We ran r2SCAN+rVV10 + spin-orbit coupling on Cl on N's site beside Cl on N's site in free-standing monolayer h-BN (remark: the same atoms are lower as another defect; the conduction band edge is a weakly bound state; such values missed their lab check) and found that its transition level below conduction band (0/-1) is 1.15 eV.